r2SCAN+U predicts that Mg$_{2}$FeRuO$_{6}$ (space group R3, no. 146) has a nearest neighbours (Ru–O) of 1.91 Å, a nearest neighbours (Fe–O) of 1.93 Å and a nearest neighbours (Mg–O) of 2.02 Å.
r²SCAN predicts that Ag$_{2}$Pt$_{3}$O$_{8}$ (space group C2/m, no. 12) has a nearest neighbours (Pt–O) of 1.98 Å and a nearest neighbours (Ag–O) of 2.25 Å.
r²SCAN gives BaP$_{10}$ (space group Cmc2$_{1}$, no. 36) a nearest neighbours (P–P) of 2.15 Å and a nearest neighbours (Ba–P) of 3.34 Å.
r2SCAN+U predicts that Cr(BF4)F (space group C2/c) has a nearest neighbours (B–F) of 1.38 Å and a nearest neighbours (Cr–F) of 1.94 Å.
r2SCAN+U predicts that NiSnTeO$_{6}$ (space group P$\bar{3}$1c, no. 163) has a nearest neighbours (Te–O) of 1.93 Å, a nearest neighbours (Ni–O) of 2.04 Å and a nearest neighbours (Sn–O) of 2.09 Å.
r2SCAN+U gives MgMnP$_{4}$O$_{12}$ (space group C2/c, no. 15) a nearest neighbours (P–O) of 1.47 Å, a nearest neighbours (Mg–O) of 2.00 Å and a nearest neighbours (Mn–O) of 2.10 Å.
r²SCAN gives orthorhombic CoTe$_{2}$ a nearest neighbours (Co–Te) of 2.62 Å.
r²SCAN gives LiCaGaF$_{6}$ (space group P$\bar{3}$1c, no. 163) a nearest neighbours (Ga–F) of 1.89 Å, a nearest neighbours (Li–F) of 2.00 Å and a nearest neighbours (Ca–F) of 2.28 Å.